DFT results

Measurements on MgGeO3 (phase not stated) find a formation enthalpy of -1208.3 kJ/mol (298 K). We ran DFT (LDA) on monoclinic magnesium metagermanate [Cm, no. 8] (remark: doubtful: it includes the strain energy of another functional's geometry) and found that its heat of formation is -2.2 eV/atom.
When Ga3NP2 [P3m1] is calculated with DFT (PBEsol), the heat of formation is -0.3 eV/atom.
We ran DFT (r2SCAN) on trigonal MgGeNP [P3m1, no. 156] and found that its heat of formation is -0.5 eV/atom.
We ran PET-OMat-S (machine-learned potential) on rhombohedral titanium cobalt ruthenium silicide (TiCoRu3Si10) [R3m, no. 160] and found that its heat of formation is -0.3 eV/atom.
When rhombohedral Pb4SSe2Te [R3m, no. 160] is calculated with LAK (remark: doubtful: it includes the strain energy of another functional's geometry), the heat of formation is -0.7 eV/atom.
When tetragonal strontium zinc germanide (SrZn2Ge2) [I4/mmm, no. 139] is calculated with SevenNet-0 (machine-learned potential), the heat of formation is -0.4 eV/atom.
When trigonal ordered WS1.5Se0.5 [P3m1, no. 156] is calculated with PET-OMat-S (machine-learned potential) (remark: doubtful: it includes the strain energy of another functional's geometry), the heat of formation is -0.7 eV/atom.
When AuGaTe2 [C2/m] is calculated with vdW-DF-cx (remark: doubtful: it includes the strain energy of another functional's geometry), the heat of formation is -0.1 eV/atom.